Simulation summary

| formula | symmetry | method | result |
|---|---|---|---|
| rhombohedral SrPtF₆ | R3̄ | r²SCAN + SOC | r2SCAN-calculated gap including spin-orbit effects 3.01 eV |
| tetragonal TcAuAl₂ | P4/mmm | r²SCAN | minimum gold–aluminum bond distance d_min 2.67 angstrom; minimum technetium–aluminum bond distance d_min 2.67 angstrom |
| Lu3Ir | Pnma | r²SCAN | electronic DOS at the Fermi energy 0.66 per eV per atom |
| cubic Fe₉Rh₇ | Pm3̄m | r²SCAN | ⟨q_Bader⟩(Fe) 0.54 e; ⟨q_Bader⟩(Rh) -0.70 e |
| orthorhombic Sr₂FeInO₅ | Cmc2₁ | r²SCAN+U | energy above hull (E_hull) 42 meV per atom; theoretical density 5.72 g cm⁻³ |
| tetragonal Ta₄CoP | P4/mcc | r²SCAN | Ta 5d contribution to N(E_F) in states per eV per Ta atom 0.52; Co 3d contribution to N(E_F) in states per eV per Co atom 0.51; P 3p contribution to N(E_F) in states per eV per P atom 0.031 |
| orthorhombic SrIn | Cmcm | r²SCAN | mean Bader atomic volume of strontium 23.5 Å³; mean Bader atomic volume of indium 47.3 Å³ |
| CuSi3P4 | Fmm2 | r²SCAN | Cu 3d contribution to N(E_F) in states per eV per Cu atom 0.036; Si 3p contribution to N(E_F) in states per eV per Si atom 0.19; P 3p contribution to N(E_F) in states per eV per P atom 0.078 |
| triclinic CuTa₂F₁₂ | P1̄ | r²SCAN+U+rVV10 | absolute value of eQV_zz/h at the tantalum nucleus 760 MHz; highest Ta NQR frequency 148 MHz |
| rhombohedral YMgPt₄Al₂ | R3̄m | r²SCAN | ε_2 at 3 eV excluding the intraband (Drude) term 7.3; ε_2 at 5 eV excluding the intraband (Drude) term 5.7 |
| Na4Y3NpS8 | R-3m | r²SCAN | Y-site V_zz 1.71 ×10²¹ V/m²; Y quadrupolar asymmetry parameter η_Q 0.13 |
| cubic ScCoNiAl | F4̄3m | r²SCAN | incompressibility 134 GPa |
| orthorhombic Ca₂RhPt₂ | Immm | r²SCAN | electronic DOS at the Fermi energy 0.33 per eV per atom |
| orthorhombic MgInAlS₄ | Imma | r²SCAN | band gap pressure coefficient 2.8 meV/GPa; theoretical bandgap volume deformation potential α_V -0.23 eV; theoretical hydrostatic deformation potential of the lowest direct gap (dE/d ln V) -0.23 eV; bulk modulus −V(∂P/∂V) 83.2 GPa |
| tetragonal CeSmO₂Cl₂ | P4mm | r²SCAN+U | effective mass of electrons 1.90 mₑ |
| monoclinic InSn | P2₁/m | r²SCAN | real permittivity ε′ at 633 nm -36; imaginary dielectric function ε_2(633 nm) 22 |